Computed values

| compound | case | theory | result |
|---|---|---|---|
| P21/c monoclinic ZrO$_2$ with 12.5% La and 6.25% Ti cation-site substitution and 3.12% compensating O-site vacancies | unstressed, disorder represented by a single Zr$_{26}$La$_4$Ti$_2$O$_{62}$ quasirandom cell | r2SCAN+rVV10 | angle between the a and c axes of the monoclinic cell (β) 98.2 degrees; cell volume normalized per cation site 35.94 Å3 |
| P21/c monoclinic Hf$_{0.5}$Zr$_{0.5}$O$_2$ with 6.25% Al and 6.25% Sc cation-site substitution and 3.12% compensating O-site vacancies | unstressed, disorder represented by a single Hf$_{14}$Zr$_{14}$Al$_2$Sc$_2$O$_{62}$ quasirandom cell | r2SCAN+rVV10 | angle between the a and c axes of the monoclinic cell (β) 98.8 degrees; cell volume normalized per cation site 34.12 Å3 |
| N-doped monoclinic Hf$_{0.5}$Zr$_{0.5}$O$_2$ (P21/c) with N on 9.38% of anion sites and charge-compensating vacancies on 4.69% of O sites | unstressed, disorder represented by a single Hf$_{16}$Zr$_{16}$O$_{55}$N$_6$ quasirandom cell | r2SCAN+rVV10 | angle between the a and c axes of the monoclinic cell (β) 99.3 degrees; cell volume normalized per cation site 34.86 Å3 |
| Zr-doped m-HfO$_2$ (P21/c), 75 cat% Zr | unstressed, disorder represented by a single Zr$_{24}$Hf$_8$O$_{64}$ quasirandom cell | r2SCAN+rVV10 | angle between the a and c axes of the monoclinic cell (β) 99.2 degrees; cell volume normalized per cation site 34.83 Å3 |
| P21/c-phase ZrO$_2$ with 6.25% of the cation sites taken by Ga and 3.12% of the anion sites taken by F | unstressed, disorder represented by a single Zr$_{30}$Ga$_2$O$_{62}$F$_2$ quasirandom cell | r2SCAN+rVV10 | angle between the a and c axes of the monoclinic cell (β) 99.0 degrees; cell volume normalized per cation site 35.04 Å3 |
| monoclinic (P21/c) ZrO2 with Ce on 12.5% of the cation sites, with the dopants filling adjacent cation planes in turn, normal to the polar phase's c axis | stress-free, Zr28Ce4O64 cell | r2SCAN+rVV10 | angle between the a and c axes of the monoclinic cell (β) 98.7 degrees; cell volume normalized per cation site 35.97 Å3 |
| monoclinic (P21/c) Hf0.5Zr0.5O2 with Lu on 12.5% of the cation sites and compensating vacancies on 3.12% of the O sites | stress-free, one quasi-random Hf14Zr14Lu4O62 cell | r2SCAN+rVV10 | angle between the a and c axes of the monoclinic cell (β) 99.3 degrees; cell volume normalized per cation site 35.24 Å3 |
| m-ZrO$_2$ (P21/c) | film constrained in plane to the (101) net of the polar phase, biaxially strained by +3%, in its own energetically favored orientation | r2SCAN+rVV10 | angle between the a and c axes of the monoclinic cell (β) 95.6 degrees; cell volume normalized per cation site 33.61 Å3; mean in-plane stress (tensile positive) -6.9 GPa |
| P21/c monoclinic ZrO$_2$ with 12.5% Al and 6.25% Si cation-site substitution and 3.12% compensating O-site vacancies | unstressed, disorder represented by a single Zr$_{26}$Al$_4$Si$_2$O$_{62}$ quasirandom cell | r2SCAN+rVV10 | angle between the a and c axes of the monoclinic cell (β) 99.1 degrees; cell volume normalized per cation site 33.95 Å3 |
| Ge-doped m-Hf$_{0.25}$Zr$_{0.75}$O$_2$ (P21/c), 3.12 cat% Ge | unstressed, disorder represented by a single Zr$_{24}$Hf$_7$GeO$_{64}$ quasirandom cell | r2SCAN+rVV10 | angle between the a and c axes of the monoclinic cell (β) 99.0 degrees; cell volume normalized per cation site 34.80 Å3 |
| P21/c monoclinic Hf$_{0.5}$Zr$_{0.5}$O$_2$ with 12.5% Gd and 6.25% Ge cation-site substitution and 3.12% compensating O-site vacancies | unstressed, disorder represented by a single Hf$_{13}$Zr$_{13}$Gd$_4$Ge$_2$O$_{62}$ quasirandom cell | r2SCAN+rVV10 | angle between the a and c axes of the monoclinic cell (β) 99.1 degrees; cell volume normalized per cation site 35.32 Å3 |
| barium-doped ZrO$_2$, monoclinic P21/c polymorph, 6.25% cation-site substitution, 3.12% of O sites vacant as compensation | in-plane lattice fixed to the polar phase's (001) plane at -2% biaxial strain, most stable orientation of this phase, one Zr$_{30}$Ba$_2$O$_{62}$ special quasirandom structure | r2SCAN+rVV10 | angle between the a and c axes of the monoclinic cell (β) 97.1 degrees; cell volume normalized per cation site 34.40 Å3; mean in-plane stress (tensile positive) -8.1 GPa |